First-principles data

[DFT-HSE06] MgCuO2 (No. 67), -1.5% uniaxial strain along [010]: mean density of states in a window of roughly ±0.2 eV centred on E_F = 0.132 states/eV per atom, total energy per atom referenced to zero strain = 1.774 meV/atom, uniaxial stress (tension positive) = -4.278 GPa
[evGW0@r2SCAN] Na2HfI6 (R-3): computed VBM–CBM gap = 4.31 eV